DFT results

Within MACE-MPA-0 (machine-learned potential), C substituting for N in rock-salt ScN in Fm-3m (1 in 16) is found to have a substitution energy of 3.55 eV. monoclinic InGa₂AsP₂ in Cc was studied in DFT (PBEsol), where its bulk modulus equals 73 GPa. Within DFT-LDA, orthorhombic Y₂ScSb₃ in Immm is found to have a density of states within about 0.4 eV of the Fermi level of 0.189 states/eV per atom. Within DFT (PBEsol), the trigonal Be₂BiI (112̄0) surface in P3m1 (film thickness 4.1 Å) (remark: doubtful: the cells may differ in a second way, such as a distortion that only some of them made, so their differences needn't come from the stated change) is found to have a surface energy of 0.19 J/m2. A sheet of GaTeCl in Pnnm (1 layer) was studied in r2SCAN+D3(BJ), where its cleavage energy equals 0.24 J/m2. A thin (110)-oriented layer of CoFe (ca. 12 Å thick) was studied in DFT (PBE), where its density of states at the Fermi level equals 0.591 states/eV per atom, its spin polarisation near the Fermi level equals -43.81 % and its largest spin moment on one atom equals 2.899 μB. orthorhombic ScVNi₃N₅ in Amm2 was studied in MACE-MPA-0 (machine-learned potential), where its highest zone-centre vibration of the computed cell equals 718.6 cm⁻¹ and its energy of mixing from ScV4N5 and ScNi4N5 in the P4/mmm structure equals -76.17 meV/atom. Within DFT (PBE), the tetragonal CaPd₂P₂ (100) surface in I4/mmm (film thickness 8.2 Å) (remark: doubtful: it includes the strain energy of another functional's geometry) is found to have a surface energy of 1.00 J/m2. Within PET-MAD-S 1.6 (machine-learned potential), the trigonal NbMoN₂ (112̄0) surface in P3m1 (film thickness 4.4 Å) is found to have a surface energy of 2.75 J/m2. The (0001) surface of A-type Y2O3 in P-3m1 (17.7 Å film) was studied in HSE06@PBE, where its calculated band gap equals 5.80 eV. Measurements on bulk Y2O3 (Ia-3) find a band gap of 5.6 eV (approximate value). Within DFT (PBEsol), trigonal MgSn₂Br₆ in P3̄1m is found to have an energy of formation of -1.10 eV/atom. Within PBE+D3(BJ), rhombohedral AgGaOSe in R3m is found to have a density of states within about 0.4 eV of the Fermi level of 0.260 states/eV per atom.